[r2SCAN+rVV10] Mo(NtBu)2(NMe2)2 adsorbed on hydroxylated α-Al2O3(0001), with 15.3 bridging OH per nm², coverage 0.73 per nm², intact: surface distortion energy = 0.02 eV, ΔE_def of the adsorbate = 0.08 eV, interaction energy between the deformed adsorbate and the deformed surface = -1.15 eV, non-local van der Waals contribution to the adsorption energy = -0.76 eV
[HSE06 on r2SCAN geometries] In-Ga-Zn oxide (amorphous, 3:1:1 metal atomic ratio), O atom (bonded to 2 In, 1 Ga and 1 Zn; 3.11 Å from the defect) at an O vacancy (charge 0; the missing O was bonded to 2 In and 2 Zn; nearest metals In at 1.7 Å, Zn at 2.1 Å, In at 2.2 Å, Zn at 2.6 Å and Ga at 3.2 Å) (remark: such values missed their lab check; a learned potential made the glass): C_Q(¹⁷O) = 3.11 MHz
[RPBE] Zn at the Σ3 (112)[1-10] symmetric tilt grain boundary in fcc Cu, one solute atom per 0.63 nm² (remark: only its sign in r2SCAN was checked against measurements): solute-induced change in the work of separation per solute atom in the Rice-Wang model, solute staying where cleavage leaves it (negative = embrittling) = -0.15 eV
[RPBE//rev-vdW-DF2] CF3C(O)CC(CF3)O adspecies on the Al termination of CuAl2(001) (theta phase) (remark: the same calculation in rev-vdW-DF2 missed its lab check): energy of formation from H2O(g), CH4(g), HF(g) and H2(g) = 10.23 eV
[RPBE on rescaled r2SCAN geometries] orthorhombic RhSi (space group Pnma, #62), point defect B_{i}, most stable site, B taken from α-rhombohedral B (remark: not checked against measurements): energy of solution ΔE_sol (ZPE not included) = 1.35 eV
[transition-state theory on ωB97M-V//r2SCAN+rVV10] amorphous SiO2 with 4.1 OH per nm², bis(2,4-dimethylpentadienyl)ruthenium adsorbed on a full inhibitor layer of bis(dimethylamino)dimethylsilane (bound by SiMe2(NMe2)2 + H* → SiC4H12N* + C2H7N; 2.1 per nm²), 1.45 nm² cell (remark: not checked against measurements; one patch of a glass that a learned potential made; the slab has a lower form; with estimated vibrations): Arrhenius activation energy for molecular desorption (250 °C) = 0.87 eV, log10 k_des (k_des in s⁻¹) for desorption of the intact molecule at 150 °C = 8.5, log10 k_des (k_des in s⁻¹) for desorption of the intact molecule at 250 °C = 10.5, log10 k_des (k_des in s⁻¹) for desorption of the intact molecule at 350 °C = 11.9
[TASK] boron substituting for a threefold-coordinated silicon atom bonded to three nitrogen atoms close to the interface of SiO2 on Si3N4, 6.8 Å from interface 1 on the amorphous Si3N4 side (remark: one site in one model; shallow levels aren't counted): energetically favored charge state with the Fermi level at the top of the valence band of amorphous Si3N4 = 0.00 e, q at EF = E_CBM of amorphous Si3N4 = -2 e
[ωB97X-D3(BJ)] gaseous PCl2Br⁻, doublet, anion of: bromodichlorophosphine: maximum Hirshfeld spin population on a single Cl atom = 0.11, Hirshfeld atomic spin population of bromine = 0.06